GFN1-xTB (tight binding) run on hexagonal WSSe (P-6m2, no. 187), -0.5% biaxial strain in the (0001) plane (remark: doubtful: it relaxed to a cell whose proportions differ from the given one's by over 8%) finished: mean atomic volume = 17.7 A^3/atom
HSE12s run on tetragonal LaMg2Si2 (P4/mmm, no. 123) finished: theoretical band-gap energy = 0.00 eV
MGGAC run on GaVO4 (Pnc2) (remark: doubtful) finished: hole eff. mass (directional harmonic avg.) = 2.501 m_e
HSE06+BSE run on 2H-AlN, +2.25% shear strain between [11-20] and [1-100] finished: refractive index n at 589 nm with electron-hole interaction = 2.211 [lab value: unstrained AlN (P63mc): refractive index = 2.15 (at 413.3 nm)]
r2SCAN run on rhombohedral ordered TiCo2Sn0.75Si0.25 (R-3m, no. 166) finished: net magnetization = 0.50 μB per atom
optB86b-vdW run on monoclinic C20H28Br2O4 (P2_1/c, no. 14), at 2 GPa (remark: doubtful) finished: electron band mass = 8.09 m_e
HSE06 run on tetragonal MoTi2Zr (P4/mmm, no. 123) finished: density of states within about 0.2 eV of the Fermi energy = 1.097 states/eV per atom, avg. Fermi velocity v_F = 3.932 10⁵ m/s
r2SCAN run on monoclinic SnCu2Te3 (Cc, no. 9), -3% uniaxial strain along [001] finished: mean atomic volume = 28.4 A^3/atom
PBEsol run on triclinic Hg2ZnAu2Y2 (P-1, no. 2) finished: mean atomic volume = 21.0 A^3/atom
PBEsol run on monoclinic Ti2HfPb3O9 (Pm, no. 6) finished: ΔE_f = -2.42 eV atom⁻¹
SevenNet-0 (machine-learned potential) run on monoclinic MgCa2O2I2 (C2/m, no. 12) finished: ΔE_f = -2.26 eV atom⁻¹
PET-OMat-S (machine-learned potential) run on orthorhombic CuCd7 (Fmmm, no. 69), on the lattice of Ag7Cu finished: Voigt–Reuss–Hill shear modulus = 18.01 GPa, VRH-averaged elastic modulus E = 51.80 GPa, ν_H = 0.438, longitudinal wave speed c_L in a polycrystal = 3.988 km s⁻¹, polycrystalline shear wave velocity = 1.322 km s⁻¹, Debye temperature from elastic wave velocities = 173.7 K
MACE-MPA-0 (machine-learned potential) run on HfIr8 (I4/mmm) finished: compression modulus = 343 GPa
r2SCAN+rVV10 run on hexagonal Zn3Ir2Y (P6/mmm, no. 191) finished: ΔE_f = -0.46 eV atom⁻¹
r2SCAN run on perovskite ZnKF3 (Pm-3m, no. 221), +1.2% biaxial strain in the (110) plane finished: theoretical smallest direct gap = 6.396 eV
PBEsol run on KNbS3 (Amm2), -1.2% uniaxial strain along [001] finished: mean atomic volume = 22.8 A^3/atom